DFT results

formula & system & method & remark & result \\
\hline
H/Ge(111) (1 ML, on-top sites) & ordered monolayer of the alkene C8H8 (Ge-H* + R-CH=CH2 → Ge-CH2CH2R*, R = phenyl), packing density 3.61 molecules/nm², 2 per supercell & r2SCAN+rVV10 on rev-vdW-DF2 geometries & not checked against measurements & energy change per molecule on reaction of the gas with the uncoated surface (negative if energy is released) -1.65 eV \\
bare Ag(111) & ordered monolayer of the carboxylic acid C12H25NO2 (R-COOH → RCOO* + ½ H2, R = 11-aminoundecyl), 5.56 molecules per nm², 2 per cell & rev-vdW-DF2 & not checked against measurements & energy change per molecule on reaction of the gas with the uncoated surface (negative if energy is released) -1.27 eV; grafting energy per unit area from the vapour onto the ungrafted surface (negative = favourable) -7.1 eV/nm²; work function of the bare surface 4.77 eV \\
bare (1-102) surface of α-Al$_{2}$O$_{3}$ & ordered monolayer of the amine C18H39N (R-NH2 → RNH2*, R = octadecyl), packing density 2.74 molecules/nm², 2 per supercell & r2SCAN+rVV10 on rev-vdW-DF2 geometries & not checked against measurements & energy change per molecule on reaction of the gas with the uncoated surface (negative if energy is released) -3.26 eV \\
unmodified iridium (111) & ordered monolayer of the carboxylic acid C5H10O2 (R-COOH → RCOO* + ½ H2, R = butyl), packing density 5.24 molecules/nm², 1 per supercell & rev-vdW-DF2 & not checked against measurements; a thicker slab probably binds a little more strongly & energy change per molecule on reaction of the gas with the uncoated surface (negative if energy is released) -1.02 eV; grafting energy per unit area from the vapour onto the ungrafted surface (negative = favourable) -5.4 eV/nm² \\
bare AlN(10-10) & ordered monolayer of the carboxylic acid C3H6O2 (R-COOH → RCOO* + H*, R = ethyl, H* on a surface anion), 2.59 molecules per nm², 2 per cell & r2SCAN+rVV10 on rev-vdW-DF2 geometries & not checked against measurements & energy change per molecule on reaction of the gas with the uncoated surface (negative if energy is released) -4.95 eV \\
unmodified aluminum (111) & ordered monolayer of the carboxylic acid C7HF5O2 (R-COOH → RCOO* + ½ H2, R = pentafluorophenyl), packing density 3.63 molecules/nm², 2 per supercell & r2SCAN+rVV10 on rev-vdW-DF2 geometries & not checked against measurements; a thicker slab binds a little more weakly & energy change per molecule on reaction of the gas with the uncoated surface (negative if energy is released) -2.35 eV \\
unmodified nickel (111) & ordered monolayer of the thiol C12H26S (R-SH → RS* + ½ H2, R = dodecyl), packing density 5.5 molecules/nm², 2 per supercell & BEEF-vdW on rev-vdW-DF2 geometries & not checked against measurements; not fully relaxed & energy change per molecule on reaction of the gas with the uncoated surface (negative if energy is released) -1.90 eV \\
adsorbate-free TiC(100) & ordered monolayer of the phosphonic acid C4H11O3P (R-PO(OH)2 → RPO3H* + ½ H2, R = butyl), packing density 3.57 molecules/nm², 1 per supercell & optB88-vdW on rev-vdW-DF2 geometries & not checked against measurements & energy change per molecule on reaction of the gas with the uncoated surface (negative if energy is released) -2.38 eV \\
bare Pt(111) & ordered monolayer of the carboxylic acid C12H24O2 (R-COOH → RCOO* + ½ H2, R = undecyl), 4.28 molecules per nm², 2 per cell & rev-vdW-DF2 & not checked against measurements & energy change per molecule on reaction of the gas with the uncoated surface (negative if energy is released) -1.07 eV; grafting energy per unit area from the vapour onto the ungrafted surface (negative = favourable) -4.6 eV/nm²; work function of the bare surface 5.99 eV \\
bare Rh(111) & ordered monolayer of the amine C10H6F17N (R-NH2 → RNH2*, R = 1H,1H,2H,2H-perfluorodecyl), 2.3 molecules per nm², 1 per cell & optB88-vdW on rev-vdW-DF2 geometries & not checked against measurements & energy change per molecule on reaction of the gas with the uncoated surface (negative if energy is released) -2.36 eV \\
clean monoclinic ZrO$_{2}$(-111) & ordered monolayer of the carboxylic acid C7H5F9O2 (R-COOH → RCOO* + H*, R = 1H,1H,2H,2H-perfluorohexyl, H* on a surface anion), packing density 3.38 molecules/nm², 3 per supercell & rev-vdW-DF2 & not checked against measurements & energy change per molecule on reaction of the gas with the uncoated surface (negative if energy is released) -2.51 eV; grafting energy per unit area from the vapour onto the ungrafted surface (negative = favourable) -8.5 eV/nm² \\
adsorbate-free TiN(100) & ordered monolayer of the thiol C7H8S (R-SH → RS* + ½ H2, R = benzyl), packing density 3.2 molecules/nm², 2 per supercell & r2SCAN+rVV10 on rev-vdW-DF2 geometries & not checked against measurements & energy change per molecule on reaction of the gas with the uncoated surface (negative if energy is released) -1.74 eV; work function of the bare surface 2.79 eV \\